Calculated properties

- Pt5Cu4Ga [P4/mmm]: r²SCAN mean Bader basin volume (Pt) 17.2 Å³, mean Bader basin volume (Cu) 10.1 Å³, mean Bader basin volume (Ga) 9.8 Å³
- diiron boride [Fddd, orthorhombic]: r²SCAN mean Bader basin volume (Fe) 9.7 Å³, mean Bader basin volume (B) 8.1 Å³
- RuNb [Pmma, orthorhombic]: r²SCAN mean Bader basin volume (Nb) 13.2 Å³, mean Bader basin volume (Ru) 18.4 Å³
- C9H20Br4ClN [I-4]: r2SCAN+rVV10 mean Bader basin volume (C) 8.7 Å³, mean Bader basin volume (H) 6.3 Å³, mean Bader basin volume (N) 7.2 Å³, mean Bader basin volume (Br) 33.0 Å³, mean Bader basin volume (Cl) 32.4 Å³
- C$_{24}$H$_{36}$N$_2$O$_4$S$_2$ [P$\bar{1}$, triclinic]: r2SCAN+rVV10 mean Bader basin volume (C) 9.7 Å³, mean Bader basin volume (H) 6.7 Å³, mean Bader basin volume (O) 17.7 Å³, mean Bader basin volume (N) 10.8 Å³, mean Bader basin volume (S) 5.5 Å³
- Co$_3$Pr$_2$Ge$_5$ [Ibam, orthorhombic]: r²SCAN mean Bader basin volume (Pr) 19.2 Å³, mean Bader basin volume (Co) 14.2 Å³, mean Bader basin volume (Ge) 18.1 Å³
- InTl$_3$Na$_2$I$_6$ [C2/m, monoclinic]: r2SCAN+rVV10 mean Bader basin volume (Na) 10.6 Å³, mean Bader basin volume (Tl) 33.6 Å³, mean Bader basin volume (In) 31.1 Å³, mean Bader basin volume (I) 51.9 Å³
- ZrPbO$_4$ [I4$_1$/a, tetragonal]: r²SCAN mean Bader basin volume (Pb) 13.8 Å³, mean Bader basin volume (Zr) 10.0 Å³, mean Bader basin volume (O) 12.3 Å³
- C9H7N3OS [P-1]: r2SCAN+rVV10 mean Bader basin volume (C) 9.3 Å³, mean Bader basin volume (H) 5.5 Å³, mean Bader basin volume (O) 16.7 Å³, mean Bader basin volume (N) 15.8 Å³, mean Bader basin volume (S) 24.6 Å³
- C$_{24}$H$_{32}$CuN$_8$O$_4$S$_2$ [P$\bar{1}$, triclinic]: r2SCAN+rVV10 mean Bader basin volume (N) 13.7 Å³, mean Bader basin volume (H) 5.9 Å³, mean Bader basin volume (Cu) 9.6 Å³, mean Bader basin volume (C) 9.0 Å³, mean Bader basin volume (O) 16.3 Å³, mean Bader basin volume (S) 32.2 Å³
- Mn$_2$Er [P6$_3$/mmc, hexagonal]: r²SCAN mean Bader basin volume (Er) 17.8 Å³, mean Bader basin volume (Mn) 20.3 Å³
- SnPdTb [Pnma, orthorhombic]: r²SCAN mean Bader basin volume (Tb) 17.9 Å³, mean Bader basin volume (Pd) 23.7 Å³, mean Bader basin volume (Sn) 24.7 Å³